Simulation summary

When La5B2N4O2 (P-1) is calculated with HSE06, the density of electronic states g(E) within roughly 0.4 eV on either side of the Fermi level is 0.194 states/eV per atom.
We ran AM05 on the (010) surface of HfZr2TiN4 (C2/m) (4.7 Å film) and found that its density of electronic states g(E) within roughly 0.2 eV on either side of the Fermi level is 0.594 states/eV per atom.
When Sb substituting for Te (site 1 of 2) in ScInTe2 (R3m) (1 in 14) is calculated with HSE06, the energy of substitution is 1.4 eV.
When Li2H6S3O (Cm) is calculated with MACE-MPA-0+D3(BJ) (machine-learned potential), the enthalpy of formation is -0.7 eV/atom.
When Ag2Cd4InGaSe8 (Amm2) is calculated with HSE06, the enthalpy of formation is -0.7 eV/atom.
We ran mBEEF on a (11-20)-oriented surface of RbPbTlBr6 (P312) (t_film = 11.3 Å) and found that its electron affinity χ is 5.3 eV.
We ran PBEsol on the (001) surface of MnTiF6 (Fm-3m) (4.0 Å film) and found that its IP is 6.4 eV.
We ran rVV10 on a sheet of Hf4ZrS8Te2 (C2/m) (1 layer) and found that its cleaving energy is 0.3 J/m².
We ran r²SCAN+SOC on a neutral Si monovacancy in Zr5TaSi4 (P4/m) (30 atoms per supercell, pure elements as reference) (remark: doubtful: it includes the strain energy of another functional's geometry) and found that its ΔEf is 3.7 eV.
We ran PBEsol on a thin (110)-oriented layer of Ru4RhAl5 (approximately 9 Å thick, {310} in cubic notation) and found that its unit-cell edge length a is 2.966 Å, its b-axis length is 9.420 Å, its avg. NN distance rNN is 2.515 Å and its geometric thickness (center to center of the outermost atoms) is 8.179 Å.
When a (001)-oriented surface of Cs2MgCl4 (I4/mmm) (t_film = 8.4 Å) is calculated with N12-SX, the theoretical Eg^dir is 5.666 eV.
We ran PBEsol on a (11-20)-oriented surface of SrAgBi (R-3m) (t_film = 10.0 Å) and found that its avg. NN distance rNN is 3.027 Å, its separation of the film's two opposite outermost atomic planes is 8.134 Å and its separation of the closest pair of atoms is 2.854 Å.
When an Y dopant on a La site in KLaS2 (R-3m) (1 of 7 replaced) is calculated with r²SCAN, the energy of substitution is 0.1 eV.
When Sb substituting for Sn in Ca3ZnAl3Sn2 (P31m) (1 in 12) is calculated with r²SCAN, the density of electronic states g(E) within roughly 0.4 eV on either side of the Fermi level is 0.320 states/eV per atom.
We ran PBEsol on neutral antisite W on the Ta sublattice in TaW6Al (P4/mmm) (supercell size: 32 atoms) and found that its density of electronic states g(E) within roughly 0.4 eV on either side of the Fermi level is 0.683 states/eV per atom.
When a (100)-oriented surface of Cs2ReFBr5 (I4mm) (t_film = 3.7 Å) is calculated with PBEsol (remark: not the ground state), the theoretical electronic band gap is 0.9 eV.